Computed values

PBE gives rhombohedral Hg₂PI (R3m, no. 160) a volume of 34.1 Å³ per atom. PET-OMAD-S (machine-learned potential) gives tetragonal Ga₄PAs₂Sb (I4̄2m, no. 121) a shear modulus (Hill average) of 38.65 GPa, a Young's modulus (Hill average) of 96.27 GPa, an elastic constant C11 of 99.10 GPa, an elastic constant C12 of 44.25 GPa, an elastic constant C13 of 46.25 GPa and an elastic constant C33 of 95.67 GPa. PET-OMat-S (machine-learned potential) gives trigonal NiPdRuSi₆ (P3m1, no. 156) a lowest optical phonon at the zone centre (negative if imaginary) of 56.47 cm⁻¹. r2SCAN+D3(BJ) gives monoclinic zirconium tetrachloride (P2/c, no. 13) (remark: doubtful) a hole mass (harmonic mean over directions) of 1.811 m_e. PET-OMAD-S (machine-learned potential) predicts that monoclinic ZnCuO₂ (Cm, no. 8) (under 12 GPa) has a volume of 10.6 Å³ per atom. PBEsol gives rhombohedral TaHf₃C₄ (R3̄m, no. 166) (remark: doubtful: it includes the strain energy of another functional's geometry) an energy of formation of -0.99 eV per atom. PBE gives tetragonal chromium tantalate (I4₁md, no. 109) a largest spin moment on one atom of 2.983 μB. PBEsol gives orthorhombic ordered W₀.₅Mo₀.₅N (Pmm2, no. 25) ((010) biaxial strain, ε = +4.5%) (remark: doubtful: it includes the strain energy of another functional's geometry) an energy relative to the unstrained cell of 111.5 meV/atom. TPSS predicts that Pt4Pd3NiSi8 (Pm) (remark: doubtful: it includes the strain energy of another functional's geometry) has an energy of formation of -0.58 eV per atom. PBEsol gives a freestanding sheet of GeBi₂Te₄ (uniaxially strained by -1% along a shortest lattice vector) a hole mass (harmonic mean over directions) of 0.438 m_e. GW (G0W0 from PBEsol) gives ZrGeO4 (P-4m2) a calculated smallest direct gap of 2.300 eV. PBE predicts that hexagonal AgLaO₂ (P6̄m2, no. 187) (-4.5% biaxial strain parallel to (0001), zero out-of-plane strain) has a calculated band gap of 0.00 eV.